HSE06 predicts that interstitial hydrogen near the interface between amorphous Al₂O₃ and the underlying amorphous Si₃N₄ (depth of 4.0 Å in amorphous Si₃N₄ from interface 2, 1 N neighbor(s) in charge state +1, 1 N neighbor(s) in charge state -1) (remark: one site in one model; the H stays a proton, with its electrons on the stack's own atoms; this method missed its lab check) has a trap energy ET − EV for the +1/-1 transition, with respect to the a-Si₃N₄ valence band of 2.86 eV, an energy from the +1/-1 transition level up to the amorphous Si₃N₄ CBM of 1.58 eV, a trap energy ET − EV for the +1/-1 transition, with respect to the a-Al₂O₃ valence band of 4.99 eV and an energy from the +1/-1 transition level up to the amorphous Al₂O₃ CBM of 0.45 eV.
HISS gives N_i near the SiO₂/Si₃N₄ interface (depth of 5.9 Å in amorphous Si₃N₄ from interface 1, 3 Si neighbor(s) in charge state +1, 3 Si neighbor(s) in charge state -1) (remark: one site in one model; the same calculation in HSE06 missed its lab check) a trap energy ET − EV for the 0/-1 transition, with respect to the a-Si₃N₄ valence band of 1.96 eV.